Simulation summary

| Crystal | Space group | Case | Theory | Result |
|---|---|---|---|---|
| ordered Hg0.2Zn0.8S | I-4 | (001)-plane biaxial strain: +1.6% | DFT (r2SCAN) | lowest zone-center optical phonon frequency (negative if imaginary) 55.75 cm⁻¹; mean electronic dielectric constant ε_∞ 5.980; long-wavelength index of refraction (isotropic average) 2.445 |
| NiNb2 | I4/mcm | - | DFT (r2SCAN) | lowest zone-center optical phonon frequency (negative if imaginary) 87.72 cm⁻¹ |
| MgZn5S6 | P3m1 | - | DFT (PBEsol) | lowest zone-center optical phonon frequency (negative if imaginary) 37.27 cm⁻¹; mean electronic dielectric constant ε_∞ 5.725; long-wavelength index of refraction (isotropic average) 2.393; double refraction (n_e − n_o) -0.015 |
| Ti2Ag | I4/mmm | +2% uniaxial strain along [100], other dimensions held | DFT (r2SCAN) | lowest zone-center optical phonon frequency (negative if imaginary) 125.8 cm⁻¹ |
| AuLaSeTe | R-3m | - | SevenNet-l3i5 (machine-learned potential) | lowest zone-center optical phonon frequency (negative if imaginary) 25.38 cm⁻¹ |
| La3N2 | R-3m | on the lattice of Y3N2 | rVV10 | lowest zone-center optical phonon frequency (negative if imaginary) 90.73 cm⁻¹ |
| CrWTiC3 | P3m1 | - | hybrid DFT (HSE06) | lowest zone-center optical phonon frequency (negative if imaginary) 61.14 cm⁻¹ |
| Nb3Au | Pm-3n | +1% biaxial strain in the (110) plane, other dimensions held | DFT (PBEsol) | lowest zone-center optical phonon frequency (negative if imaginary) 79.25 cm⁻¹ |
| Pd5Ti3 | P4/mmm | +1.6% equibiaxial strain in (110), other strain components zero | DFT (r2SCAN) | lowest zone-center optical phonon frequency (negative if imaginary) 59.04 cm⁻¹ |
| PdCa2Si | Amm2 | - | DFT (PBEsol) | lowest zone-center optical phonon frequency (negative if imaginary) 84.09 cm⁻¹; electron-phonon coupling constant λ 0.431; electron MFP at room temperature 5.152 nm |
| ScSr2 | R-3m | - | DFT (PBEsol) | lowest zone-center optical phonon frequency (negative if imaginary) 41.99 cm⁻¹ |
| Sn2ZnMgAs4 | I-4 | (100)-plane biaxial strain: +2% | PET-OMat-S (machine-learned potential) | lowest zone-center optical phonon frequency (negative if imaginary) 60.10 cm⁻¹ |
| CuMoV2 | P4/nmm | - | MACE-MPA-0 (machine-learned potential) | lowest zone-center optical phonon frequency (negative if imaginary) 58.01 cm⁻¹ |
| PdZnTi4 | Cmmm | - | PET-OMat-S (machine-learned potential) | lowest zone-center optical phonon frequency (negative if imaginary) 94.02 cm⁻¹ |
| CoSi | Pnma | (001)-plane biaxial strain: +2.4% | DFT (PBEsol) | lowest zone-center optical phonon frequency (negative if imaginary) 147.4 cm⁻¹ |
| Cd3Zn2SSe4 | Imm2 | +1.5% equibiaxial strain in (001), other strain components zero | Stillinger-Weber (force field) | lowest zone-center optical phonon frequency (negative if imaginary) 65.65 cm⁻¹ |